DFT results

Ag2AsS4Zn (I-4, tetragonal), neutral silver-on-arsenic antisite defect, 32-atom cell | LDA | electronic DOS in a window of about ±0.4 eV centered on the Fermi energy 0.259 states/eV per atom
TiAl3-type Pd3In (I4/mmm), Si substituting for Pd (site 2 of 2), 1 in 24 | r2SCAN+SOC | electronic DOS in a window of about ±0.4 eV centered on the Fermi energy 0.400 states/eV per atom
ordered Ta0.75Nb0.25W2 (P3m1, trigonal), neutral niobium-on-tantalum antisite defect (next to 8 W), 36-atom cell | r2SCAN | electronic DOS in a window of about ±0.4 eV centered on the Fermi energy 0.482 states/eV per atom
GaNTi2 MAX phase, aluminum at the gallium position, 1 in 8 | r2SCAN | electronic DOS in a window of about ±0.4 eV centered on the Fermi energy 0.415 states/eV per atom
Co3Pd (P4/mmm) | OFR2 | electronic DOS in a window of about ±0.4 eV centered on the Fermi energy 1.072 states/eV per atom | spin polarization near the Fermi level -70.56 % | maximum local spin moment 1.875 Bohr magnetons
CCrNTi (P-1, triclinic), neutral carbon-on-nitrogen antisite defect, 32-atom cell | r2SCAN-L (remark: doubtful: the result may owe much to the strain of another method's geometry) | electronic DOS in a window of about ±0.4 eV centered on the Fermi energy 0.335 states/eV per atom | spin polarization near the Fermi level 1.20 % | total spin moment per cell 0.914 Bohr magnetons
Al2Cu3Ni3 (P3m1, trigonal), palladium at the nickel position (next to 12 Ni), 16.7% Pd | LDA | electronic DOS in a window of about ±0.4 eV centered on the Fermi energy 0.821 states/eV per atom | spin polarization near the Fermi level -21.19 % | total spin moment per cell 1.477 Bohr magnetons | maximum local spin moment 0.531 Bohr magnetons
Mo3NbS4Se4 (P-6m2, hexagonal) | r2SCAN+rVV10 | electronic DOS in a window of about ±0.4 eV centered on the Fermi energy 0.213 states/eV per atom
Ge7Rh5 (I4mm, tetragonal), neutral germanium-on-rhodium antisite defect (5-fold site), 36-atom cell | MS0 | electronic DOS in a window of about ±0.4 eV centered on the Fermi energy 0.350 states/eV per atom
Ni7Sn8 (P2/m, monoclinic) | SOGGA | electronic DOS in a window of about ±0.4 eV centered on the Fermi energy 0.427 states/eV per atom
Nb2V2W3 (Cm) | PBEsol | electronic DOS in a window of about ±0.4 eV centered on the Fermi energy 0.908 states/eV per atom | mixing enthalpy with respect to R-3m V4W3 and R-3m Nb4W3 36.67 meV atom⁻¹
Au3Cu (Pm-3m, cubic), scandium at the gold position, 1 in 24 | r2SCAN+D3(BJ)-ATM | electronic DOS in a window of about ±0.4 eV centered on the Fermi energy 0.315 states/eV per atom
W2CrPdN (P4/mmm) | PBEsol | electronic DOS in a window of about ±0.4 eV centered on the Fermi energy 0.893 states/eV per atom
AgPd9Pt2 (P4/mmm, tetragonal), neutral platinum vacancy, 24-atom cell | PBEsol | electronic DOS in a window of about ±0.4 eV centered on the Fermi energy 1.471 states/eV per atom
HfPt3Se5Te3 (P3m1) | r2SCAN+rVV10 | electronic DOS in a window of about ±0.4 eV centered on the Fermi energy 0.280 states/eV per atom
MgRh2Si (Fm-3m), neutral Si-on-Mg antisite, 32-atom cell | AM05 | electronic DOS in a window of about ±0.4 eV centered on the Fermi energy 0.503 states/eV per atom